{"compound": "monoclinic Al3GaIn6P10", "space_group": "Pm", "method": "PBE0-1/3", "remark": "doubtful: it includes the strain energy of another functional's geometry", "energy of mixing from In3Al2P5 and In3Ga2P5 in the R3m structure [meV/atom]": 0.124}
{"compound": "monoclinic AlGa3In6P10", "space_group": "Pm", "method": "GFN1-xTB (tight binding)", "energy of mixing from In3Al2P5 and In3Ga2P5 in the R3m structure [meV/atom]": -7.818}
{"compound": "monoclinic AlGaIn3P5", "space_group": "Pm", "method": "SevenNet-l3i5 (machine-learned potential)", "energy of mixing from In3Al2P5 and In3Ga2P5 in the R3m structure [meV/atom]": -1.352}